Calculated properties

Crystal, System, Method, Remark, Result
SrTiO3 with the perovskite structure, "(001) film, -0.5% epitaxial strain, I4cm structure, pseudocubic cell with a ≤ b", r2SCAN+rVV10, not checked against measurements; functionals disagree on whether it's polar; omits the quantum motion that keeps real SrTiO3 non-polar, mean polar displacement of Ti along a 0.000 Å; mean polar displacement of Ti along b 0.000 Å; mean polar displacement of Ti along c 0.054 Å
amorphous indium zinc oxide with an atomic In:Zn ratio of 1:3, "O vacancy holding two H (charge +1; as two H on metals; the missing O was bonded to 2 In and 2 Zn; nearest metals Zn at 1.8 Å, Zn at 2.4 Å, In at 2.5 Å, In at 2.6 Å and Zn at 2.7 Å)", DFT (r2SCAN), not checked against measurements; a learned potential made the glass; the structure isn't a minimum in HSE06; this form is never the stable one in HSE06, "standard deviation of the whole ESR pattern from In, Ga and H hyperfine splittings 14.2 mT; standard deviation of the whole ESR pattern from In, Ga and H hyperfine splittings (without the nucleus that adds most) 10.3 mT; participation ratio of the spin (as a share of a cell of about 150 atoms) 0.081"
the reaction NiCp(NO)(g) + 2 SiH3N(CH3)2(g) → NiSi2(s) + CpH(g) + 2 CH3NCH2(g) + 7/2 H2(g) + NO(g), -, rev-vdW-DF2, "this method missed its lab check, putting depositions too far uphill", electronic reaction energy 2.56 eV; reaction free energy with each gas at 1 bar (200 °C) -0.62 eV; reaction free energy with each gas at 1 bar (300 °C) -1.19 eV; reaction free energy with each gas at 1 bar (400 °C) -1.76 eV
diffusion of the Al vacancy along the Σ9 (221)[1-10] symmetric tilt grain boundary in CsCl-type NiAl, -, DFT (r2SCAN), not checked against measurements, "migration barrier (along [1-10]) 1.39 eV; migration barrier (along [11-4]) 1.75 eV; migration barrier in the easiest direction minus the bulk's -0.60 eV; migration barrier in the easiest direction minus the bulk's, plus the segregation energy -0.90 eV"
third intermediate in the aqueous cleavage of the Si-O bond of SiF3-OSi(OH)3 (a cluster model of SiO2) by NH3, "3 further explicit waters, etchant at 1 mol/L, associative path; at this point: adduct", ωB97M-V/SMD//B3LYP-D4, -, Si-O Wiberg bond order (bond to the leaving group) 0.58; intrinsic atomic orbital charge on the central Si 1.92 e; intrinsic atomic orbital charge on the leaving O -1.03 e; Si-N Wiberg bond order (new bond) 0.43
the reaction Al(CH3CH(CH2)CH3)3Cl* + ScCp2* → Sc(CH3CH(CH2)CH3)Cp2* + Al(CH3CH(CH2)CH3)2Cl* on Al/Sc-terminated Al3Sc(111), -, harmonic transition-state theory on rev-vdW-DF2, this method missed its lab check on barriers; a pose with a barely broken bond is lower, "log10 of the backward rate constant in s⁻¹ (300 °C, per site at unit coverages) -1.8"
monoclinic (P21/c) ZrO2 with Mg on 3.12% of the cation sites and compensating vacancies on 1.56% of the O sites, "clamped to the polar phase's (001) plane at -3% biaxial strain, in its own lowest orientation, one quasi-random Zr31MgO63 cell", DFT (LDA), not checked against measurements, shortest edge of the pseudocubic cell 4.864 Å; middle edge of the pseudocubic cell 5.047 Å; longest edge of the pseudocubic cell 5.376 Å
P substituting for Ni at the coincidence interface of NiAl(110) with O-terminated α-quartz SiO2(0001), "one solute atom per 1.74 nm², matched at 15:8 surface cells, rotated by 30°, SiO2 strained by 2.9% and 0.8%", DFT (r2SCAN), "this method missed its lab check; an idealized interface, with no sites tried inside the SiO2; the partner has distorted; the fracture surfaces are metastable; the conductor would break within itself first; the bare oxygen-rich face may have a lower form", Rice-Wang change in the work of separation per solute atom (negative if embrittling) (solute on the NiAl fracture surface) -0.17 eV; change in the work of separation per area (solute on the NiAl fracture surface) -0.02 J/m²